Task: estimate the HISS result for a (11-20) slab of RbGaSbH [P3m1] (4.4-Å-thick slab).
Answer: ionization energy 4.30 eV

Q: What does HSE06 give for substitutional Sc on the Te site in a sheet of Te2As2Se (1 out of 24) (remark: doubtful)?
A: The ionization energy is 5.12 eV.

Q: What does r²SCAN+D3(BJ) give for a (010) slab of Mg2CdZnSe4 [Cm] (8.3-Å-thick slab)?
A: The ionization energy is 6.32 eV.

Task: estimate the HSE06 result for the (11-20) surface of Mg2SeTe [P3m1] (8.8 Å film).
Answer: ionization energy 6.49 eV

Task: estimate the rVV10 result for a two-dimensional (2D) nanosheet of PtSSe [R-3m] (4-layer).
Answer: ionization energy 5.74 eV

Task: estimate the r²SCAN+rVV10 result for a (010) slab of Pb5STe4 [C2/m] (9.0-Å-thick slab).
Answer: ionization energy 4.79 eV

Task: estimate the r²SCAN+D3(BJ) result for a sheet of Bi2Sb2S3Se3 [Pmc21] (1 layer) (remark: doubtful).
Answer: ionization energy 5.72 eV

Task: estimate the LDA result for a (010) slab of InGa2P2Sb [Imm2] (10.3-Å-thick slab).
Answer: ionization energy 4.56 eV

Task: estimate the MS-PBEl result for a (11-20) slab of CsScCdCl6 [P312] (13.3-Å-thick slab).
Answer: ionization energy 7.39 eV

Task: estimate the rVV10 result for a two-dimensional (2D) nanosheet of ZrP2O6F2 [P-3m1] (1-layer slab).
Answer: ionization energy 8.08 eV

Q: What does HSE06 give for a (100) slab of Ag2B2SSe3 [C2] (13.5-Å-thick slab)?
A: The ionization energy is 6.26 eV.

Q: What does r²SCAN give for a (010) slab of GaAlSSe2 [Cc] (23.0-Å-thick slab)?
A: The ionization energy is 6.20 eV.

Q: What does PBEsol give for a (100) slab of KLiCrO4 [I-4] (5.5-Å-thick slab)?
A: The ionization energy is 5.78 eV.

Task: estimate the r²SCAN+rVV10 result for a two-dimensional (2D) nanosheet of NiRe2O8 [P-3m1] (2-layer).
Answer: ionization energy 8.12 eV

Task: estimate the r²SCAN+D4 result for a (101) slab of NaMgSb [P4/nmm] (11.8-Å-thick slab).
Answer: ionization energy 4.86 eV

Q: What does r²SCAN+rVV10 give for a two-dimensional (2D) nanosheet of WMoSeTe3 [Pmn21] (1-layer slab) (remark: doubtful)?
A: The ionization energy is 5.21 eV.

Task: estimate the r²SCAN result for a (010) slab of Rb2AgNbS4 [Fddd] (16.9-Å-thick slab).
Answer: ionization energy 5.04 eV

Q: What does sX-LDA give for a sheet of Ca2SCl2 [R-3m] (3 layers)?
A: The ionization energy is 7.74 eV.

Q: What does r²SCAN+D3(BJ) give for a two-dimensional (2D) nanosheet of WMoS3Se [Pmc21] (1-layer slab) (remark: doubtful)?
A: The ionization energy is 6.09 eV.

Task: estimate the AM05 result for a (11-20) slab of Pb4SnSe4Te [R-3m] (8.7-Å-thick slab).
Answer: ionization energy 4.43 eV

Task: estimate the EV93 result for a two-dimensional (2D) nanosheet of BiIn2SbTe6 [Pm] (1-layer slab) (remark: doubtful).
Answer: ionization energy 4.60 eV

Task: estimate the vdW-DF2 result for a (11-20) slab of LaPtSbO6 [P312] (5.3-Å-thick slab).
Answer: ionization energy 6.57 eV

Q: What does HSE06 give for a (100) slab of Na2Tl3Br5 (~13 Å thick, indexed on the ordered crystal's axes)?
A: The ionization energy is 6.07 eV.

Q: What does PBEsol give for a (010) slab of Y2S3 [Pnma] (7.7-Å-thick slab)?
A: The ionization energy is 5.75 eV.